Crystal, Case, Theory, Remark, Longitudinal sound speed along c at open circuit [km/s]
w-Al0.67Sc0.33N:Y with Y at 8.33% of cation sites, "stress-free, one quasi-random Al28Sc16Y4N48 cell", r²SCAN, -, 8.32
wurtzite GaN with Sc on 45.8% of the cation sites, "stress-free, one quasi-random Ga26Sc22N48 cell", HSE, not checked against measurements, 6.89